{"compound": "Ti2Ag3", "space_group": "I4/mmm, no. 139", "system": "at 5 gigapascals", "method": "PBEsol", "net magnetic moment μ [μB per atom]": 0.24}
{"compound": "In3S4", "space_group": "Cmmm, no. 65", "method": "r²SCAN", "formation energy from the elements [eV per atom]": -0.71}